First-principles data

HSE06 + Boltzmann transport with a constant mean free path predicts that tetragonal Hg<sub>2</sub>Rh (P4/mmm) (r2SCAN structure) (remark: the same calculation in r2SCAN missed its lab check) has a 1/(e·abs(mean R<sub>H</sub>)) at 295 K of 3.48 ×10²² cm⁻³ and a Hall mobility per nanometre of carrier mean free path (T = 295 K) of 1.13 cm2/V·s.
HSE06 + Boltzmann transport with a constant mean free path predicts that θ-tantalum mononitride (r2SCAN structure) (remark: the same calculation in r2SCAN missed its lab check; its Fermi surface is small, so slight doping could change this greatly) has a 1/(e·abs(mean R<sub>H</sub>)) at 295 K of 0.0564 ×10²² cm⁻³ and a Hall mobility per nanometre of carrier mean free path (T = 295 K) of 3.71 cm2/V·s.
PBEsol + Boltzmann transport with a constant mean free path gives LaPd2Sb2 (P4/nmm) (r2SCAN structure) (remark: the same calculation in r2SCAN missed its lab check) a 1/(e·abs(mean R<sub>H</sub>)) at 295 K of 4.56 ×10²² cm⁻³ and a Hall mobility per nanometre of carrier mean free path (T = 295 K) of 0.630 cm2/V·s.
HSE06 + Boltzmann transport with a constant mean free path gives Zr3NiO (Cmcm) (r2SCAN structure, axes a < c < b) (remark: the same calculation in r2SCAN missed its lab check) a 1/(e·abs(mean R<sub>H</sub>)) at 295 K of 6.41 ×10²² cm⁻³ and a Hall mobility per nanometre of carrier mean free path (T = 295 K) of 0.534 cm2/V·s.